Simulation summary

Task: estimate the r²SCAN with HSE06 band edges result for Ga2AsP(110) contacted by NbSi2 (remark: this method failed a lab check: a barrier's change between two contacts on one III–V crystal; this method failed a lab check: a barrier's change between two nitrides or other such compounds on Si or Ge).
Answer: barrier height ΦBn 0.92 eV and barrier height ΦBp 0.89 eV

Task: estimate the r²SCAN+rVV10 result for a hexagonal GaN(11-20)/monoclinic HfZrO4(10-2) [ferroelectric hafnia (210)] junction.
Answer: ideal work of separation 1.62 J/m2, shortest interatomic distance across the interface 1.90 Å and potential step due to the interface dipole 0.70 eV

Task: estimate the r2SCAN meta-GGA result for CoIr on amorphous HfO2 (remark: a learned potential made the glass).
Answer: vacuum work function of the electrode cleaved from the insulator 4.796 eV and unrelaxed work of adhesion 2.294 J/m2

Task: estimate the r²SCAN+rVV10 result for Pnma YF3(111) on Fm-3m Rh(110) (remark: this method missed its lab check).
Answer: total (electronic + ionic) out-of-plane dielectric constant of the film 11.4

Task: estimate the HSE06+SOC result for ZnTe/InAs, strained to GaSb (110).
Answer: ΔEv (ZnTe relative to InAs) -0.130 eV, calculated band gap of ZnTe 1.953 eV and calculated band gap of InAs 0.253 eV

Q: What does r²SCAN+rVV10 with HSE06 band edges give for tetragonal MgF2(110)/rhombohedral NaTmS2(0001) (remark: 4f levels left out)?
A: The ΔEv (MgF2 relative to NaTmS2) is -7.76 eV and the ΔEc (MgF2 relative to NaTmS2) is -1.29 eV.

Q: What does r²SCAN+rVV10 give for Au(111)/fluorite-type CaF2(110)?
A: The vertical distance across the interface is 2.86 Å.

Q: What does r²SCAN+rVV10 with HSE06 band edges give for I4/mcm Fe2B(001) on R-3c TeO3(01-12) (remark: this method failed a lab check: a barrier's change between two metals on one substrate)?
A: The barrier height ΦBn is -0.18 eV and the barrier height ΦBp is 3.33 eV.

Q: What does r2SCAN meta-GGA give for S_Si at the Ti5Si3(0001)/Si(111) interface (sheet concentration of 1.95×10¹⁴ atoms/cm²) (remark: another sort of site lies lower; the contact is strongly strained; a lone dopant may differ; an idealized interface; this method failed its lab check)?
A: The relative energy of the interface interstitial (main interface site as zero) is -0.73 eV, the energy of an interstitial in bulk Ti5Si3 relative to the main interface site is -1.44 eV and the relative energy (Si site in bulk-like Ti5Si3 vs. main interface site) is 1.51 eV.

Task: estimate the r2SCAN meta-GGA result for Si(110) contacted by ScNiGa2.
Answer: interface energy E_int 0.62 J/m2

Q: What does r²SCAN+rVV10 with dielectric-dependent hybrid r²SCAN band edges give for cubic Ge(110)/tetragonal AlInAs2(112) [zincblende (110)], coincidence cell 2 (remark: not checked against measurements)?
A: The ΔEv (Ge relative to AlInAs2) is 0.78 eV and the ΔEc (Ge relative to AlInAs2) is -0.20 eV.

Q: What does r²SCAN+rVV10 with HSE06 band edges give for orthorhombic Ti3B4(001)/tetragonal InGaSb2(100) [zincblende (110)] (remark: this method failed a lab check: a barrier's change between two metals on one substrate)?
A: The barrier height ΦBn is 0.08 eV and the barrier height ΦBp is 0.03 eV.

Task: estimate the r²SCAN+rVV10 result for a cubic Ge(100)/tetragonal ZnGeAs2(100) junction, coincidence cell 2.
Answer: work of separation W_sep 1.37 J/m2, shortest interatomic distance across the interface 2.45 Å and interface dipole barrier -0.24 eV

Q: What does HSE06+SOC give for In0.75Ga0.25As0.375P0.625/InP on InP(001)?
A: The ΔEc (InP relative to In0.75Ga0.25As0.375P0.625) is 0.122 eV, the ΔEv (In0.75Ga0.25As0.375P0.625 relative to InP) is 0.227 eV, the calculated band gap of In0.75Ga0.25As0.375P0.625 is 1.035 eV and the calculated band gap of InP is 1.384 eV.

Q: What does r²SCAN with hybrid band edges give for the interface between Si0.2Ge0.8O2 and 4H-SiC (remark: a learned potential made the glass; this method failed a lab check: barrier for electrons)?
A: The conduction band offset (CBO, Si0.2Ge0.8O2 relative to 4H-SiC) is 0.602 eV.

Task: estimate the r²SCAN+rVV10 with HSE06 band edges result for hexagonal Si3N4(0001)/cubic CeO2(111).
Answer: ΔEv (Si3N4 relative to CeO2) 1.92 eV and ΔEc (Si3N4 relative to CeO2) 4.23 eV